First-principles data

According to r2SCAN meta-GGA, As on Ge's site next to interstitial O in diamond-cubic Ge (Fd-3m) (at the measured lattice, charge +1, C1 symmetry, atom: the defect's O, with 2 Ge as neighbours) has a highest local vibrational mode (LVM) frequency with only this atom allowed to move of 811 cm-1, a single-atom vibrational frequency along the axis of intermediate stiffness with all other atoms frozen of 351 cm-1 and a lowest principal Einstein frequency of the atom with the rest of the lattice held fixed of 108 cm-1.
At the transition-state theory on rev-vdW-DF2//r2SCAN+rVV10 level, the reaction O-H* + AlCl3 → O-AlCl2* + HCl (first ligand exchange) on amorphous Ta2O5 with 4.7 OH per nm² (1.27 nm² cell) (remark: r2SCAN+rVV10 missed its lab check on barriers; a higher saddle may lie on the way; one patch of a glass that a learned potential made; other bonds change too) shows a log10[k(100 °C)/s⁻¹], starting from the adsorbed state of -2.4, a log10[k(200 °C)/s⁻¹], starting from the adsorbed state of 0.9, a log10[k(300 °C)/s⁻¹], starting from the adsorbed state of 3.0 and a log10[k(400 °C)/s⁻¹], starting from the adsorbed state of 4.5.
At the HSE06-D3(BJ)//r2SCAN+rVV10 level, the reaction Zr(CF3COO)3* + F* → ZrF(CF3COO)3(g) at the added Zr atom (originally bonded to 6 F) on β-ZrF4(100) with one added ZrF4 unit (1.54 nm² cell) (remark: not checked against measurements) shows a desorption energy of the etching product of 3.15 eV.
According to LAK on r2SCAN geometries, an In atom (bonded to 6 O; to 5 O without the defect; 2.80 Å from the defect) at interstitial H (charge -1; as a hydroxyl; nearest metals In at 2.4 Å, In at 2.7 Å, In at 2.8 Å, Ga at 2.9 Å and In at 3.4 Å) in amorphous In-Ga-Zn oxide (In:Ga:Zn = 10:1:1) (remark: such values missed their lab check, which had only other elements; a learned potential made the glass; the structure isn't a minimum in HSE06; it may ionize in a larger cell; metals trap two of the electrons, and in HSE06 such forms are almost never as stable as charge +1; includes a lasting rearrangement of the glass) has a QCC C_Q for In-115 of 456 MHz.
According to rev-vdW-DF2, the reaction Ru(C2H5)Cp(CO)2* → Ru(cyclo[CCHCHCHCH])(C2H5)(CO)2* + H* on Ru(0001) precovered with 7.5 CO per nm² (1.59 nm² of surface per periodic cell) (remark: this method missed its lab check on clean surfaces' barriers) has a forward activation barrier from the adsorbed reactant of 0.50 eV, a transition-state energy relative to the gas-phase reactant of -1.99 eV and a transition-state destabilisation relative to the clean surface, both energies referenced to the gas (positive = less stable) of 0.63 eV.
At the G0W0@ωB97X-D3(BJ)//ωB97X-D3(BJ) level, gaseous Ru(C2Me2)(CO)3 (name: (2-butyne)tricarbonylruthenium) (remark: not checked against measurements) shows a vertical ionization energy from occupied level 1 (counted from the HOMO, degenerate levels as one) of 8.6 eV, a vertical ionization energy from occupied level 2 (counted from the HOMO, degenerate levels as one) of 8.8 eV, a vertical ionization energy from occupied level 3 (counted from the HOMO, degenerate levels as one) of 10.3 eV, a vertical ionization energy from occupied level 4 (counted from the HOMO, degenerate levels as one) of 10.3 eV, a vertical ionization energy from occupied level 5 (counted from the HOMO, degenerate levels as one) of 10.9 eV and a vertical ionization energy from occupied level 6 (counted from the HOMO, degenerate levels as one) of 14.5 eV.
At the transition-state theory with Eckart tunneling on PBE0-D3(BJ)//ωB97X-D3(BJ) level, the vapor-phase conversion of SiH2I2 and SiCl(CH3)3 into SiHClI2 and SiH(CH3)3 by exchange of ligands (remark: not checked against measurements) shows a base-10 logarithm of the limiting high-pressure rate constant k_∞ in cm³ molecule⁻¹ s⁻¹ at 100 °C of -37.7, a base-10 logarithm of the limiting high-pressure rate constant k_∞ in cm³ molecule⁻¹ s⁻¹ at 200 °C of -33.0, a base-10 logarithm of the limiting high-pressure rate constant k_∞ in cm³ molecule⁻¹ s⁻¹ at 300 °C of -29.9 and a base-10 logarithm of the limiting high-pressure rate constant k_∞ in cm³ molecule⁻¹ s⁻¹ at 400 °C of -27.7.
At the r2SCAN+rVV10//rev-vdW-DF2 level, solid Zn(hmds)2 (molecular crystal in the P21/c structure, primitive cell of 4 formula units) (remark: the same calculation in rev-vdW-DF2 missed its lab check on differences between like compounds; melting and decomposition are ignored; a very soft mode may overstate the entropy and pressure) shows a log10 vapour pressure (Pa) at 25 °C of -0.6.
At the HISS level, a scandium–vacancy defect pair (Sc_Hf–V_O) in ordered Hf0.5Zr0.5O2 (Pc) (O position, neighbour shell 2 Hf + 1 Zr averaging 2.11 Å, spin moment 1 μB at q = -2, 0 μB at q = -3, metastable at q = -2) (remark: the pair isn't bound at some charges; the host also self-traps holes; such values missed their lab check) shows a vertical emission energy for recombination of a valence band hole with the defect in charge state -3 of 4.94 eV.
According to r2SCAN meta-GGA, an O atom (bonded to 3 In and 1 Zn; 3.28 Å from the defect) at an O vacancy holding one H (charge +1; as H on metal; the missing O was bonded to 3 In and 1 Zn; nearest metals Zn at 2.0 Å, In at 2.1 Å, In at 2.2 Å, In at 2.8 Å and In at 3.5 Å) in indium zinc oxide (amorphous, 2 In per 1 Zn) (remark: such values missed their lab check; a learned potential made the glass) has a ¹⁷O QCC (C_Q) of 1.69 MHz and a η_Q of 0.19.
At the r2SCAN+rVV10 level, the reaction Hf-O + HF → Hf-F + H-O of one molecule with one Hf-O bond in La2Hf2O7 in the amorphous state (for one 2.03 Å Hf–O bond chosen for a low-energy transition state, attacked Hf bonded to 6 O, leaving O bonded to 1 Hf and 3 La at 87°, 95° and 96° to that bond) (remark: a learned potential made the glass; other bonds change too; the molecule falls apart with no barrier; the attacked bond doesn't fully break; the energy may include a settling of the glass) shows a ZPE-corrected minus uncorrected reaction energy (both measured from the free gas and the empty glass) of 0.11 eV.
According to rev-vdW-DF2, Ir(acac)(CO)2 adsorbed on Al-precovered Ir(211) (4.4 Al/nm²) (1.82 nm² cell, acac: acetylacetonate) (remark: an adsorbed state may be short-lived) has a longest intra-adsorbate C-C bond length of 1.50 Å, an Ir-O bond length of the adsorbed species of 2.34 Å, a longest C-O bond length in the adsorbate of 1.30 Å and a longest Ir-C bond length in the adsorbate of 1.90 Å.
According to DFT (PBEsol), a 4-atom Sb cluster on β-Si3N4(10-10) with 4.5 NH2 and 4.5 NH per nm² (lowest form found, unreacted with the surface) (remark: the same calculation in r2SCAN+rVV10 missed its lab check) has an E_b = [n E_adatom/slab − E_cluster/slab − (n − 1) E_slab]/n of 2.13 eV, a detachment energy of one atom to an isolated adatom of 3.10 eV, a mean adsorption energy per atom relative to free atoms (positive = exothermic) of 2.69 eV and a reaction energy for dissociation into adsorbed fragments of 2 and 2 atoms of 2.60 eV.
According to DFT (PBEsol), the band of the symmetric C-H stretch of CH2 bonded to C and O (mixed with the symmetric C-H stretch of CH3 bonded to C; one mode per cell) at the reacting site after the step O-H* + SiMe3(OEt) → O-SiMe2(OEt)* + CH4 on amorphous SiO2 slab bearing 4.1 OH per square nanometer of surface (cell covering 1.5 square nanometres) (remark: not checked against measurements; one small patch, and a learned potential made the glass; the product may have lower forms) has an IR intensity per cell with the field normal to the surface of 3.8 km/mol.
At the DD-RSH-CAM level, a titanium-for-aluminum substitution (Ti_Al) in ordered In0.25Al0.75As (P-43m) (ordered alloy) (remark: this method missed its lab check on levels) shows a photoluminescence linewidth at 300 K for recombination of a valence-band hole with the defect in charge state -1 of 0.22 eV.
At the rev-vdW-DF2 on r2SCAN+rVV10 geometries level, the reaction As-Se + NH3 → As-NH2 + H-Se of one molecule with one As-Se bond in As2Se3 in the amorphous state (attack on the As of an AsSe3 unit at one 2.46 Å bond chosen for a low saddle point, leaving Se shared by 2 As with a bridging angle of 91°) (remark: the same calculation in r2SCAN+rVV10 missed its lab check on reaction energies; a learned potential made the glass) shows a net reaction energy E_rxn (reference: molecule in vacuum and empty glass matrix, negative values favorable) of 0.56 eV.
According to LAK on r2SCAN geometries, a Ga atom (bonded to 3 O and 1 H; to 4 O without the defect; 1.74 Å from the defect) at an O vacancy holding one H (charge +1; as H on metal; the missing O was bonded to 2 Ga and 1 Zn; nearest metals Ga at 2.0 Å, Ga at 2.0 Å, Zn at 2.6 Å, Ga at 3.1 Å and Ga at 3.3 Å) in gallium zinc oxide (amorphous, 5 Ga per 1 Zn) (remark: such values missed their lab check; a learned potential made the glass) has a ⁷¹Ga NMR quadrupolar coupling parameter C_Q of 26.5 MHz.
At the HSE06 ΔSCF level, a Hf atom (bonded to 6 O at 2.00 to 2.31 Å and 1 F at 2.66 Å; bonded to the added F; 3.1 Å into the amorphous HfO2 from the interface) at an O vacancy with added F (charge +1; 0.5 Å into the amorphous HfO2 from the interface) in a stack of HfO2 on Si(001) (remark: atoms' shifts narrowly missed their lab check; one small model of the interface; the frozen core made Hf's shifts 21% too large in test molecules) shows a Hf 4f XPS peak shift toward higher binding energy from the average position inside the amorphous HfO2 before the defect is introduced of 0.12 eV.
At the PBEsol on r2SCAN+rVV10 geometries level, a shorted capacitor of wurtzite Al0.75Y0.25N (0001) between Hf-ended HfN(111) electrodes (8 cation planes thick, ordered alloy with zigzag chains of the rarer cation, rock-salt HfN strained to fit the film, abrupt single-domain model) (remark: the same calculation in r2SCAN+rVV10 missed its lab check; includes any change in the interface's bonding) shows a Φ_n(P away from electrode) − Φ_n(P toward electrode) of -0.47 eV.
According to LAK on r2SCAN geometries, an O atom (bonded to 3 In and 1 Ga at 1.85 to 2.36 Å) (the higher in coupling of 2 such) in indium gallium oxide (amorphous, 2 In per 1 Ga) (pristine, quenched model 3) (remark: such values missed their lab check; a learned potential made the glass; the sign means little, as η is near 1) has a ¹⁷O QCC (C_Q) of 1.55 MHz.
At the optB86b-vdW on r2SCAN geometries level, a zirconium-for-ruthenium substitution (Zr_Ru) in RuTi (Pm-3m) (remark: not checked against measurements; may not be converged with the cell's size) shows a solution energy of Zr relative to bulk Zr and bulk Ru of 2.55 eV.
At the DD-PBE0 on HSE06 geometries level, Ta on Zr's site next to Y on Zr's site in monoclinic ZrO2 (P21/c) (charge -1, spin 1/2, about C1 symmetry, nucleus: Zr with 7 O at 2.07 to 2.26 Å, 3.46 Å from the atom with the most spin) (remark: hardly checked against measurements for such a metal; the isotropic part is numerically unsure by about 3 MHz; the isotropic part lacks core polarization) shows an a_iso(⁹¹Zr) of -4.85 MHz.
At the r2SCAN meta-GGA level, an O atom (bonded to 1 In and 3 Zn; 3.31 Å from the defect) at an O vacancy (charge 0; the missing O was bonded to 1 In, 1 Ga and 1 Zn; nearest metals Ga at 1.7 Å, Zn at 1.7 Å, In at 2.2 Å, In at 3.0 Å and Zn at 3.3 Å) in amorphous In-Ga-Zn oxide (In:Ga:Zn = 2:1:3) (remark: such values missed their lab check; a learned potential made the glass) shows a ¹⁷O QCC (C_Q) of -1.52 MHz and a η_Q of 0.66.
At the r2SCAN ΔSCF level, a Ga atom (neighbours O at 1.79, 1.84 and 1.91 Å; H at 1.61 Å; nearest metal Ga at 2.82 Å; 1.61 Å from the defect) at an O vacancy holding one H (charge +1; as H on metal; the missing O was bonded to 1 In and 2 Ga; nearest metals Ga at 1.9 Å, In at 2.1 Å, Ga at 2.4 Å, Zn at 2.8 Å and In at 3.6 Å) in amorphous 1:2:1 indium-gallium-zinc oxide (remark: not checked against measurements; a learned potential made the glass; without the cell's charged background, about 0.2 eV higher per unit of positive charge) shows a core-electron binding energy shift ΔCEBE of Ga 2p from the Ga mean in the defect-free film of 0.37 eV.